| Formula | Symmetry | Case | Functional | Remark | Result |
|---|---|---|---|---|---|
| 4H-carborundum | - | complex formed by a Si-on-C antisite and a H interstitial defect (Si(C)–H(i)), global-minimum configuration found for each charge state | HSE | not checked against measurements | Ω_rel for q = -1 with E_F at the valence-band maximum 18.1 Å^3; relaxation volume for q = -1, E_F at the CBM 17.8 Å^3; ∂E^f/∂ε_biax, (001) plane, tensile ε > 0, q = -1, E_F = VBM -418 meV/%; strain derivative of the defect formation energy for uniaxial stress along [100] (tensile strain positive), charge state -1, E_F at the VBM, minimum over defect orientations -168 meV/%; maximum strain derivative of the defect formation energy over orientations, uniaxial tension along [100], charge state -1, Fermi level at the VBM -164 meV/% |
| regular Al-O bond near the interface of amorphous Al2O3 on SnO(001) | - | 0.4 Å into the amorphous Al2O3 from interface 1, total charge 0, reaction: Al-O + HF → Al-F + H-O | HSE06+D3(BJ) | one path at one site in one model; the bonds that change differ from those named; an end point may not be fully relaxed; may include a change elsewhere in the stack; more than one step, with one saddle converged; the path dips below its start; HSE06 and r2SCAN have different tops; not checked against measurements | barrier for the forward reaction 0.11 eV |
| monoclinic HfO2 | P21/c | Nb on Hf's site next to Si on Hf's site, charge 0, spin 1/2, about C1 symmetry, nucleus: Si with 4 O at 1.64 to 1.72 Å, part of the defect, 3.81 Å from the atom with the most spin | HSE | the isotropic part lacks core polarization | Si-29 contact hyperfine constant -0.85 MHz; anisotropic ²⁹Si hyperfine constant b (A∥ = a + 2b) -0.30 MHz |
| one Sc atom on a free-standing trigonal-prismatic (1H) MoTe2 monolayer missing one Te atom from its upper face | - | - | RPBE on r2SCAN+rVV10 geometries | the same calculation in r2SCAN+rVV10 missed its lab check | E_sheet + E_free atom − E_sheet+atom at the most stable site 4.53 eV; transition-state energy for penetration relative to the free atom -1.23 eV; energy of the lowest-energy site referenced to the adatom on the pristine sheet -3.34 eV; energy change from an adatom on the pristine sheet to the transition state for crossing the sheet -0.05 eV |
| fluorinated ZnO(10-10) in the wurtzite structure, 11.9×10¹⁴ F/cm² | - | ligand transfer F* + SnCl2 → Cl* + SnFCl, which hands Cl to a top Zn atom (originally bonded to 4 F and 1 O), cell area 1.34 nm² | rev-vdW-DF2//r2SCAN+rVV10 | not checked against measurements; the surface is metastable, as it has a lower form | adsorption energy of the unreacted molecule (negative = exothermic) -1.10 eV; energy change of reaction, separated reactants to products after desorption -0.32 eV; E(adsorbed products) − E(separated reactants) -1.52 eV; desorption energy of the volatile product 1.20 eV |
| amorphous mixed oxide of indium, gallium and zinc in the atomic proportions 3:2:1 | - | O atom (bonded to 1 In, 1 Ga and 1 Zn at 1.82 to 2.07 Å), melt-quench model no. 7, without defects | r2SCAN with semicore states | such values missed their lab check; a learned potential made the glass | oxygen-17 quadrupolar coupling C_Q 6.10 MHz |
| bixbyite diindium trioxide | Ia-3, No. 206 | complex formed by a Mo dopant on an In site and a Si dopant on an In site (Mo(In)–Si(In)), charge +2, spin 1, on the In site with 6 O at a mean 2.19 Å and the In site with 6 O at a mean 2.19 Å, about C1 symmetry, nucleus: In with 6 O at 2.12 to 2.33 Å, 3.4 Å from the atom with the most spin | HSE | rough, as it's sensitive to the k-mesh; the isotropic part lacks core polarization | ¹¹⁵In HFC tensor principal value closest to zero 54.4 MHz; indium-115 hyperfine tensor eigenvalue with the second-largest absolute value 54.6 MHz; ¹¹⁵In hyperfine A-tensor eigenvalue with the largest absolute value 57.5 MHz |
| TiRu | Pm-3m, No. 221 | vacancy-assisted In migration, substitutional on the Ti site, paired with a Ti vacancy, chemical potentials limited by the elemental phases or spontaneous vacancy formation, competing compounds neglected | optB86b-vdW on r2SCAN geometries | the same calculation in r2SCAN missed its lab check; an upper bound; diffusion in real samples may be far faster | diffusion activation energy at the equilibrium vacancy concentration under Ru-rich conditions 4.59 eV; diffusion activation energy at the equilibrium vacancy concentration under Ti-rich conditions 6.12 eV |
| amorphous Ga-Zn oxide (Ga:Zn = 1:1) | - | Zn atom (neighbours O at 1.95, 2.00 and 2.00 Å; H at 1.73 Å; nearest metal Ga at 2.93 Å; 1.73 Å from the defect) at an O vacancy holding one H (charge +1; as H on metal; the missing O was bonded to 1 Ga and 3 Zn; nearest metals Zn at 1.7 Å, Zn at 2.0 Å, Ga at 2.1 Å, Zn at 2.9 Å and Ga at 3.4 Å) | r²SCAN | not checked against measurements; a learned potential made the glass; without the cell's charged background, about 0.2 eV higher per unit of positive charge; with the core hole its sign may differ | ΔE_B(Zn 1s, initial state) with respect to the pristine-film Zn average 0.62 eV; initial-state ΔBE(Zn 1s) vs. the same atom without the defect 0.46 eV |
| C-type yttrium sesquioxide | - | F dopant on an O site (F(O)), total spin moment of 0 μB in the +1 charge state and 1 μB in the 0 charge state | DD-r2SCAN | - | offset ΔQ of the potential energy curve minima for charge states +1 and 0 2.95 amu^½ Å; max. atomic displacement, +1/0 0.18 Å |
| H_i in a-InGaSnZnO (In:Ga:Sn:Zn = 2:1:1:2) | - | 145-atom supercell, sample 1 | r2SCAN + transition-state theory | a learned potential made the glass; the activation energy is too high, to judge by measurements on In-Ga-Zn oxides | E_a from an Arrhenius fit of the defect diffusivity over 100–400 °C, charge state +1 1.25 eV; log10 of the diffusion prefactor in cm²/s (charge +1, 100 to 400 °C) -1.4 |
| (10-10) slab in vacuum with 6 cation layers cleaved from bulk wurtzite ZnO (space group P6_3mc) | - | 2×1 cell, bare faces, 1 indium in place of zinc and 1 nitrogen in place of oxygen per 34 Å² cell, dopants in the first cation layer from the surface | r2SCAN on r2SCAN+rVV10 geometries | the same calculation in r2SCAN+rVV10 missed its lab check | In segregation energy from the middle of the slab, negative values favourable -0.529 eV per In |
| TiSi2 | Cmcm | free-standing 1.47 nm diameter [100] nanowire, 42 atoms per repeat, as Ti14Si28, 300 K, current along the wire | r²SCAN | not checked against measurements; magnetic here, unlike the bulk, perhaps spuriously; functionals differ widely on its moments; its moments gain little, and may vanish with more k-points | conductance in the ballistic limit 6.19 G₀; ballistic electrical conductance divided by cross-section area 0.284 ×10¹⁵ S/m²; Sharvin conductance per unit area relative to the bulk value 0.784; (σ/τ)/(σ/τ)_bulk at equal constant τ 0.323; percentage of ballistic conductance carried by majority-spin electrons 54 % |
| an O vacancy near the interface of Al2O3 on As-terminated In0.5Ga0.5As(001) | - | 3.6 Å into the amorphous Al2O3 from interface 2, the lower As-terminated (001) face of In0.5Ga0.5As against Al2O3, at a site bonded to 3 Al, Fermi level at the VBM of In0.5Ga0.5As, against O2 molecules | r²SCAN | one site in one model; includes a wider rearrangement of the stack; not checked against measurements | ΔE_f, charge state +1 6.65 eV |
| amorphous In-Ga-O with In:Ga = 1:5 | - | O atom (bonded to 3 Ga; 3.25 Å from the defect) at an O vacancy (charge +2; the missing O was bonded to 3 Ga; nearest metals Ga at 1.8 Å, Ga at 1.9 Å, Ga at 3.3 Å, Ga at 3.5 Å and Ga at 3.6 Å) | LAK on r2SCAN geometries | such values missed their lab check; a learned potential made the glass; includes a lasting rearrangement of the glass | oxygen-17 quadrupolar coupling C_Q 7.02 MHz |
| gaseous Si(CH2tBu)Cl3 | - | name: trichloro(neopentyl)silane | G0W0@ωB97X-D3(BJ)//ωB97X-D3(BJ) | not checked against measurements | vertical ionization energy from occupied level 17 (counted from the HOMO, degenerate levels as one) 22.6 eV; vertical ionization energy from occupied level 18 (counted from the HOMO, degenerate levels as one) 25.3 eV; vertical ionization energy from occupied level 19 (counted from the HOMO, degenerate levels as one) 26.0 eV; vertical ionization energy from occupied level 20 (counted from the HOMO, degenerate levels as one) 26.3 eV |
| hydroxylated monoclinic ZrO2(001) surface bearing 7.5 bridging OH per nm² | - | reaction O-Ta(NMe2)4* + H2O → O-Ta(NMe2)3(OH)* + HNMe2 (co-reactant's ligand exchange; following O-H* + Ta(NMe2)5 → O-Ta(NMe2)4* + HNMe2; the grafted Ta is bonded to two O of the surface), simulation cell of area 1.07 nm² | rev-vdW-DF2//r2SCAN+rVV10 | not checked against measurements | energy of adsorption of the unreacted species (exothermic taken as negative) -0.63 eV; final-state energy with the by-product desorbed, referenced to the isolated reactants -0.69 eV; reaction energy from separated reactants to separated products at the most favorable site found -1.39 eV |
| otherwise clean Si(001)-(2×1) surface | - | band of the antisymmetric Si-H stretch of SiH2 bonded to two Ge (one mode per cell) at the reacting site before the step SiH2* → SiH* + H* (bridging neighbouring atoms of two dimers in one row (Ge and Ge)), simulation cell of 2.4 nm² | rev-vdW-DF2 | - | band position (harmonic approximation) 2109 cm-1 |
| ordered In0.25Al0.75P | P-43m, No. 215 | Nb dopant on an Al site (Nb(Al)), alloy with ordered site occupancies | HSE | - | nearest-neighbour Nb–P distance, charge state -1 2.48 Å; Nb displacement from the ideal lattice site, charge state -1 0.01 Å |
| near-interface V_S–Cl defect in an a-Al2O3/ML MoS2 stack | - | within 1L MoS2, 1.5 Å away from interface no. 1 | HSE06+D3(BJ) | one site in one model | net spin polarization N↑ − N↓ in charge state 0 1 μ_B; distance from the Cl atom to its nearest bonded neighbor, Mo, in the 0 charge state 2.470 Å; atomic charge of Cl in the intrinsic atomic orbital basis, charge state 0 -0.18 e; largest atomic Hirshfeld spin population, on Mo, charge state 0 0.71 μ_B |
| iridium interstitial in amorphous TiO2 | - | charge q = +2, E_F − E_VBM = E_g/2, mean of the per-cell minimum-energy sites | PBEsol on r2SCAN geometries | not checked against measurements; a learned potential made the glass | insertion energy relative to bulk Ir 1.40 eV; solution energy (atomic Ir reference) -6.97 eV |
| Cu replacing Al at the θ-CuAl2(001)/WC-type TaN(0001) coincidence interface (Al-terminated CuAl2, N-terminated TaN) | - | energetically preferred site, antisite coverage of one per 1.08 nm², surface unit cells matched 3:15, relative rotation 15°, 0.1% and -3.7% strain on TaN | r²SCAN | an idealized interface, with no sites tried inside the TaN | distance from the Cu antisite atom to the nearest other Cu atom 2.45 Å; shortest Cu-Al bond length at the antisite atom 2.54 Å; AIM charge of the Cu antisite -0.98 e; site volume of the Cu antisite atom by Voronoi analysis 14.7 Å^3 |
| WCl6* → WCl5* + Cl* on the Si-terminated tetragonal WSi2(112) surface with 4.8 CH3/nm² preadsorbed | - | A = 1.24 nm² | harmonic transition-state theory on optB88-vdW//rev-vdW-DF2 | the same calculation in rev-vdW-DF2 missed its lab check on clean surfaces' barriers; an adsorbed state may be short-lived; the barrier may be too high, as the path starts above the reactants' lowest state; the layer rearranges into a higher form than its reference, and a lower one may exist | log10 k_b (s⁻¹ per site, unit coverages) at 300 °C 8.8 |
| alpha-quartz GeO2 | P3121 | Y on Ge's site next to Y on Ge's site, charge -1, spin 1/2, about C1 symmetry, nucleus: O with 2 Ge at 1.74 to 1.75 Å, 2.65 Å from the atom with the most spin | r2SCAN on HSE06 geometries | this charge is never the stable one | ¹⁷O nuclear quadrupole coupling e²Qq/h -7.39 MHz; spin density integrated over the atom's Voronoi cell 0.039 electrons |
| gaseous W(C2H4)(CO)4 | - | name: tetracarbonyl(ethylene)tungsten | binary-encounter-Bethe (BEB) theory on G0W0 levels//ωB97X-D3(BJ) | not checked against measurements | σ_ion (total, electron impact, 50 eV) 22.1 Å²; σ_ion (total, electron impact, 70 eV) 23.8 Å²; σ_ion (total, electron impact, 100 eV) 23.6 Å²; σ_ion (total, electron impact, 200 eV) 19.3 Å²; σ_ion (total, electron impact, 500 eV) 11.7 Å²; σ_ion (total, electron impact, 1000 eV) 7.17 Å² |
| transition state for the gas-phase silylation reaction ZrCl4 + Si2Cl6 → Zr(SiCl3)Cl3 + SiCl4 | - | on the singlet surface | ωB97X-D3(BJ) | - | Si···Cl separation in the nascent bond 2.10 Å; Mayer bond index for the forming Si-Cl bond 0.97 |
| cubic ZnS (F-43m) with Br on 6.25% of the S sites (1.6×10²¹ cm⁻³) | - | periodic array of neutral dopants, at the undoped r2SCAN lattice, no spin-orbit coupling | LAK on r2SCAN geometries | not checked against measurements | height of the Fermi level above the conduction band bottom for rigid-band doping of the pure crystal to the same free-electron density 1.079 eV; density of states at E_F with the host bands unperturbed and E_F shifted to give the same electron concentration 8.2e+21 per eV per cm³ |
| amorphous In-Zn-O with In:Zn = 1:2 | - | O atom (bonded to 2 In and 1 Zn; 2.78 Å from the defect) at an O vacancy (charge 0; the missing O was bonded to 2 In and 1 Zn; nearest metals Zn at 1.6 Å, In at 1.7 Å, In at 1.8 Å, In at 3.3 Å and Zn at 3.6 Å) | LAK on r2SCAN geometries | such values missed their lab check; a learned potential made the glass | oxygen-17 quadrupolar coupling C_Q 5.28 MHz |
| zinc-blende ZnS | - | complex formed by a Na dopant on a Zn site and a vacant Zn site (Na(Zn)–Va(Zn)), global-minimum configuration found for each charge state | HSE | the pair may not be bound; not checked against measurements | (−3/−1) level relative to the valence band maximum 1.88 eV |
| iridium thermal ALD on the Ir(100) surface by alternating Ir(CH2CHCH2)3 and NH3 pulses | - | doses: 10 Pa for 2 s then 100 Pa for 10 s, with 5 s purges | a mean-field microkinetic model on rev-vdW-DF2 (worse than guessing on published processes) | this model missed its lab check; the model has no sink for the precursor's carbon, so any that stays limits growth; no sign that the precursor is stable; saturation is unsure, as dense layers rebuild the surface; rests on which adsorbates are assumed to crowd each other; the precursor may go on decomposing, so the real window may end far lower; the film may be impure | maximum ALD window temperature in a 50–400 °C scan 400 °C |
| Ru interstitial inside the layer of free-standing monolayer 2H-WS2 | - | - | rev-vdW-DF2 | the same atoms are lower as another defect; its charges may be different centres; such values missed their lab check | (0/+1) level relative to the valence band maximum 0.31 eV; donor ionization energy (0/+1) 1.55 eV; (+1/0) charge transition level relative to the vacuum level -5.62 eV; acceptor ionization energy (−1/0) 2.07 eV; (−1/0) level's depth below the conduction band minimum -0.21 eV; (0/-1) charge transition level relative to the vacuum level -3.86 eV |
| H at the Σ5 (310)[001] symmetric tilt grain boundary in bcc W | - | most stable interstitial site, one solute atom per 0.79 nm² | r²SCAN | this method missed its lab check | solute binding energy relative to an interstitial site in bulk W, negative if bound -1.03 eV |